Calculations on the reaction [C2H5O]* + Mo(CO)6 → [C2H5O]Mo(CO)5* + CO at a full inhibitor layer of ethanol (bound by EtOH + OH* → C2H5O* + H2O; 5.4 per nm²) on amorphous Al2O3 surface with an OH density of 7.2 nm⁻² (1.11 nm² cell) with r²SCAN+rVV10 (remark: one patch of a glass that a learned potential made; the slab has a lower form) yield a Bader charge of the reacting O atom at the transition state of -1.35 e, a Bader charge of the reacting Mo atom at the transition state of 1.42 e and a Bader charge of the reacting C atom at the transition state of 1.21 e.
With r²SCAN+rVV10, we obtain for the etch step (*O)2SiF2 + HF(g) + HF(g) → (*O)SiF3 + *OH + HF(g) (HF breaking the Si-O back bond, with a second HF as the proton's relay) on amorphous SiO2 with 4.1 F per nm² (at the Si that starts bonded to F at 1.56, F at 1.58, O at 1.60 and O at 1.61 Å, whose 1.61 Å bond breaks, 1.45 nm² cell) (remark: one patch of a glass that a learned potential made; one site of one small amorphous model; the surface is metastable, as it has a lower form; charges from the smooth valence density) a Bader charge of the reacting O atom at the transition state of -1.57 e and a Bader charge of the reacting Si atom at the transition state of 3.29 e.
With r²SCAN+rVV10, we obtain for the reaction O-H* + Hf(NEtMe)4 → O-Hf(NEtMe)3* + HNEtMe (Hf(NEtMe)4 = tetrakis(ethylmethylamido)hafnium) at a full inhibitor layer of aniline (bound by aniline + OH* → C6H6N* + H2O; 4.2 per nm²) on amorphous HfO2 surface with an OH density of 6.7 nm⁻² (1.19 nm² cell) (remark: a surface atom is drawn up, over an unknown barrier; an unconfirmed saddle; one patch of a glass that a learned potential made) a Bader charge of the reacting O atom at the transition state of -1.29 e, a Bader charge of the reacting H atom at the transition state of 0.56 e, a Bader charge of the reacting Hf atom at the transition state of 2.47 e and a Bader charge of the reacting N atom at the transition state of -1.25 e.